crystal	symmetry	case	theory	remark	result
NiFeZr4Sb2	Pm	constrained to the Zr4FeNiAs2 lattice	r2SCAN	-	average nearest-neighbor distance 2.542 Å; mean radius of the first coordination shell around the antimony site 2.721 Å
ordered BaZnGe0.5Sn0.5	P-6m2	[0001] axis strained by +3%, remaining dimensions unchanged	r2SCAN	-	average nearest-neighbor distance 2.953 Å; shortest Zn–X distance (X in the first shell) 2.633 Å; maximum first-shell bond length around zinc 2.633 Å
ZnPd3La2Sb4	P-4m2	constrained to the La2Ni3ZnSb4 lattice	PBEsol	-	average nearest-neighbor distance 2.691 Å; mean radius of the first coordination shell around the palladium site 2.568 Å
In4AlN3As2	Cm	on the lattice of In4AlN3P2	r2SCAN	-	average nearest-neighbor distance 2.145 Å; mean distance d_avg of the 4 nearest atoms from the As site 2.530 Å
RhFe	Pmma	-	PBEsol	not the ground state	average nearest-neighbor distance 2.541 Å; lattice constant a 4.164 Å; cell length b 2.633 Å; unit-cell edge length c 4.453 Å; mean distance d_avg of the 12 nearest atoms from the Fe site 2.580 Å
NbTi3C2N2	R-3m	constrained to the Zr3NbC2N2 lattice	r2SCAN	-	average nearest-neighbor distance 2.262 Å; mean distance d_avg of the 6 nearest atoms from the Ti site 2.285 Å
ScVO3	Pnma	+1% uniaxial strain along [010], other dimensions held	HSE06	-	average nearest-neighbor distance 1.988 Å; shortest O–X distance (X in the first shell) 1.945 Å; maximum first-shell bond length around oxygen 2.397 Å
CoIr4Ru3	Amm2	[100] axis strained by +3%, remaining dimensions unchanged	r2SCAN	-	average nearest-neighbor distance 2.646 Å; shortest Co–X distance (X in the first shell) 2.662 Å; maximum first-shell bond length around cobalt 2.696 Å